## PuLi2K2Se4 in C2/m
r²SCAN+rVV10 shifted to the HSE06 gap results
n (λ = 589 nm, E at 13° to c): 2.53
refractive index n at 33° from [100] (λ = 589 nm): 2.69
real part of the refractive index for E ∥ b at 589 nm: 2.84

## NaHg2F8 in C2/m
r²SCAN+rVV10 results
number of electrons in occupied 5d states per Hg atom: 9.3
Hg 5d-band center vs. EF (occupied states): -6.40 eV
number of electrons in occupied 2p states per F atom: 5.6
F 2p-band center vs. EF (occupied states): -2.96 eV